DFT results

reaction Ni(CH3NC(CH3)NCH2)* → Ni* + CH3NC(CH3)NCH2* on Ni/Si-terminated NiSi(010) (axes b < a < c) by rev-vdW-DF2 (remark: this method missed its lab check; the barrier may be far too high, as the top wasn't joined to the reactant; no saddle, as the path falls straight to the products) => energy of the highest point on the proposed path relative to the adsorbed reactant 0.37 eV
SiHCl(a) → SiH(a) + Cl(a) on Ti5Si3(0001)-Si/Ti by optB88-vdW//rev-vdW-DF2 (remark: the same calculation in rev-vdW-DF2 missed its lab check; the program warned about an electronic state; no saddle, and the path may rise further) => energy of the highest point on the proposed path relative to the adsorbed reactant 0.12 eV
decomposition of surface-bound MoOCl3 to surface-bound MoOCl2 and chlorine adatom on Mo(321) by RPBE//rev-vdW-DF2 (remark: it probably has a faster way to split; no saddle, as the path falls straight to the products) => energy of the highest point on the proposed path relative to the adsorbed reactant 0.12 eV
surface step Mo((CH3)3CN)(N(CH3)2)2* → Mo(N(CH3)2)2* + (CH3)3CN* on the Si-terminated Mo5Si3(110) surface by rev-vdW-DF2 (remark: this method missed its lab check; no saddle was found on the path) => energy of the highest point on the proposed path relative to the adsorbed reactant 0.39 eV
the reaction AlH3(N(CH3)3)* → AlH3* + N(CH3)3* on Al-terminated RuAl(100) precovered with 5.6 Cl per nm², 1.07 nm² cell by rev-vdW-DF2 (remark: this method missed its lab check on clean surfaces' barriers; the search may have missed a lower arrangement of the layer; no saddle, and the path may rise further) => energy of the highest point on the proposed path relative to the adsorbed reactant 1.33 eV, E_max of the proposed path vs. gas-phase reactant -1.84 eV
reaction SiH3N(CH3)2* → N(CH3)2* + SiH3* on Si-terminated NbSi2(10-12) precovered with 3.9 N(CH3)2 per nm², in-plane cell area 1.53 nm² by r²SCAN+rVV10//rev-vdW-DF2 (remark: the same calculation in rev-vdW-DF2 missed its lab check on clean surfaces' barriers; an adsorbed state may be short-lived; the layer rearranges into a higher form than its reference, and a lower one may exist; the barrier may be far too high, as the top wasn't joined to the reactant; a lower path, on which other bonds change too, may exist; no saddle, as the path falls straight to the products) => energy of the highest point on the proposed path relative to the adsorbed reactant 0.91 eV
Al(CH3CH(CH2)CH3)3Cl → Al(CH3CH(CH2)CH3)3 + Cl (all species adsorbed, NiAl(100), Al termination) by r²SCAN+rVV10//rev-vdW-DF2 (remark: the same calculation in rev-vdW-DF2 missed its lab check; no saddle was found on the path) => energy of the highest point on the proposed path relative to the adsorbed reactant 0.62 eV
Ir(cyclo[C(CH2CH2)CHCHCHCH])(cod)* → Ir(cod)* + cyclo[C(CH2CH2)CHCHCHCH]* on Ir(100), cod: 1,5-cyclooctadiene by r²SCAN+rVV10//rev-vdW-DF2 (remark: the same calculation in rev-vdW-DF2 missed its lab check; an adsorbate's ring lies on the surface, and has nearly left its metal; close to its periodic image, so may depend on the cell's size; the barrier may be far too high, as the path may not begin at the reactant's lowest pose; no saddle, as the path falls straight to the products) => energy of the highest point on the proposed path relative to the adsorbed reactant 0.59 eV
decomposition of surface-bound BCl2 to surface-bound BCl and chlorine adatom on Rh(100) by optB88-vdW//rev-vdW-DF2 (remark: the same calculation in rev-vdW-DF2 missed its lab check; no saddle was found on the path) => energy of the highest point on the proposed path relative to the adsorbed reactant 0.21 eV
the reaction AlH2(Cp)* → AlH2* + (Cp)* on Al/Cu-terminated θ-CuAl2(101) by RPBE//rev-vdW-DF2 (remark: no saddle was found on the path) => energy of the highest point on the proposed path relative to the adsorbed reactant 0.54 eV, E_max of the proposed path vs. gas-phase reactant -0.01 eV
the reaction RuO4* → RuO3* + O* on Ru(10-15) precovered with 5.9 Si per nm², 1.35 nm² cell by r²SCAN+rVV10//rev-vdW-DF2 (remark: the same calculation in rev-vdW-DF2 missed its lab check on clean surfaces' barriers; the barrier may be far too high, as the top wasn't joined to the reactant; no saddle, as the path falls straight to the products) => energy of the highest point on the proposed path relative to the adsorbed reactant 0.15 eV, E_max of the proposed path vs. gas-phase reactant -7.41 eV